gas-phase dissociative ionization e⁻ + TeH(OMe) → Te(OMe) + H⁺ + 2 e⁻ by PBE0-D3(BJ)//ωB97X-D3(BJ) (remark: not checked against measurements) => thermochemical threshold energy at 0 K 16.18 eV
reaction Nb(SiH3)Cl4(g) + e⁻ → NbCl4⁻(g) + SiH3(g) by PBE0-D3(BJ)//ωB97X-D3(BJ) (remark: not checked against measurements) => thermochemical threshold energy at 0 K -1.16 eV
the gas-phase dissociative electron attachment e⁻ + SiH3Et → SiH3 + C2H5⁻ by r2SCAN-D4//ωB97X-D3(BJ) (remark: not checked against measurements) => thermochemical threshold energy at 0 K 3.67 eV
gas-phase dissociative ionization e⁻ + VMe3 → VMe2 + CH3⁺ + 2 e⁻ by B2GP-PLYP-D3(BJ)//ωB97X-D3(BJ) (remark: not checked against measurements) => thermochemical threshold energy at 0 K 11.99 eV
Cl⁻ formation from gaseous Ta(SiH3)Cl4 by electron-induced ion-pair dissociation, leaving Ta(SiH3)Cl3⁺ by PBE0-D3(BJ)//ωB97X-D3(BJ) (remark: not checked against measurements) => thermochemical threshold energy at 0 K 7.47 eV
dissociative ionization of gaseous BF3(NH3) by electron impact to give BF3 + NH3⁺ + 2 e⁻ by CCSD(T)//ωB97X-D3(BJ) (remark: not checked against measurements) => thermochemical threshold energy at 0 K 10.96 eV
electron-attachment-induced cleavage of vapor-phase NbI4 into neutral NbI3 and the atomic iodine anion by CCSD(T)//ωB97X-D3(BJ) (remark: not checked against measurements) => thermochemical threshold energy at 0 K -0.16 eV
gas-phase dissociative electron attachment e⁻ + Hhfac → CF3C(O)CHC(CF2)OH⁻ + F, parent molecule: hexafluoroacetylacetone (enol) by B2GP-PLYP-D3(BJ)//ωB97X-D3(BJ) (remark: not checked against measurements) => thermochemical threshold energy at 0 K 1.98 eV
electron-attachment-induced cleavage of vapor-phase GaCl2(NH3) into neutral GaCl(NH3) and the atomic chlorine anion by ωB97M-V//ωB97X-D3(BJ) (remark: not checked against measurements) => thermochemical threshold energy at 0 K -1.08 eV
gas-phase ion-pair formation e⁻ + AlCl(OSiMe3) → Al(OSiMe3)⁺ + Cl⁻ + e⁻ by CCSD(T)//ωB97X-D3(BJ) (remark: not checked against measurements) => thermochemical threshold energy at 0 K 8.01 eV
gas-phase dissociative electron attachment e⁻ + SiCpMe2 → SiMe2⁻ + Cp by CCSD(T)//ωB97X-D3(BJ) (remark: not checked against measurements) => thermochemical threshold energy at 0 K 1.58 eV
the gas-phase ion-pair formation e⁻ + FSO3H → SO2(OH)⁺ + F⁻ + e⁻, parent molecule: fluorosulfonic acid by B2GP-PLYP-D3(BJ)//ωB97X-D3(BJ) (remark: not checked against measurements) => thermochemical threshold energy at 0 K 10.61 eV
gas-phase dissociative electron attachment e⁻ + Ru(chd)(CO) → Ru(chd)⁻ + CO, chd: 1,3-cyclohexadiene by B2GP-PLYP-D3(BJ)//ωB97X-D3(BJ) (remark: not checked against measurements) => thermochemical threshold energy at 0 K 2.14 eV
reaction TaO(NH2)3(g) + e⁻ → TaO(NH2)2⁺(g) + NH2(g) + 2e⁻ by ωB97M-V//ωB97X-D3(BJ) (remark: not checked against measurements) => thermochemical threshold energy at 0 K 11.59 eV
the gas-phase dissociative ionization e⁻ + EtSH → CH3CHSH + H⁺ + 2 e⁻, parent molecule: ethanethiol by B2GP-PLYP-D3(BJ)//ωB97X-D3(BJ) (remark: not checked against measurements) => thermochemical threshold energy at 0 K 17.45 eV
gas-phase dissociative electron attachment e⁻ + SiH3(dmp) → SiH3 + dmp⁻, dmp: 3-dimethylaminopropyl by CCSD(T)//ωB97X-D3(BJ) (remark: not checked against measurements) => thermochemical threshold energy at 0 K 3.59 eV
Cl⁻ formation from gaseous IrHCl3 by electron-induced ion-pair dissociation, leaving IrHCl2⁺ by ωB97M-V//ωB97X-D3(BJ) (remark: not checked against measurements) => thermochemical threshold energy at 0 K 8.51 eV
gas-phase ion-pair formation e⁻ + Rh(acac)(CO) → Rh(acac)⁻ + CO⁺ + e⁻, acac: acetylacetonato by ωB97M-V//ωB97X-D3(BJ) (remark: not checked against measurements; a ground state's spin is unsure; spin-contaminated) => thermochemical threshold energy at 0 K 15.69 eV
electron-attachment-induced cleavage of vapor-phase AlF(OH) into neutral Al(OH) and the atomic fluorine anion by r2SCAN-D4//ωB97X-D3(BJ) (remark: not checked against measurements) => thermochemical threshold energy at 0 K 1.60 eV
the gas-phase dissociative ionization e⁻ + CH2=CF → CH2C + F⁺ + 2 e⁻, parent molecule: 1-fluorovinyl radical by PBE0-D3(BJ)//ωB97X-D3(BJ) (remark: not checked against measurements) => thermochemical threshold energy at 0 K 21.59 eV
dissociative electron attachment to gas-phase CF3OCF=CF2 giving F⁻ + CF2OCFCF2, parent molecule: perfluoro(methyl vinyl ether) by B2GP-PLYP-D3(BJ)//ωB97X-D3(BJ) (remark: not checked against measurements) => thermochemical threshold energy at 0 K 1.97 eV
gas-phase dissociative ionization e⁻ + InMe(NiPr2) → InMe⁺ + NiPr2 + 2 e⁻ by B2GP-PLYP-D3(BJ)//ωB97X-D3(BJ) (remark: not checked against measurements) => thermochemical threshold energy at 0 K 8.40 eV
ionizing collision of an electron with a free AlCl2(NiPr2) molecule producing AlCl(NiPr2) + Cl⁺ + 2e by B2GP-PLYP-D3(BJ)//ωB97X-D3(BJ) (remark: not checked against measurements) => thermochemical threshold energy at 0 K 17.94 eV
reaction CH2NH2(g) + e⁻ → NH2⁻(g) + CH2(g), parent molecule: aminomethyl radical by ωB97M-V//ωB97X-D3(BJ) (remark: not checked against measurements) => thermochemical threshold energy at 0 K 3.73 eV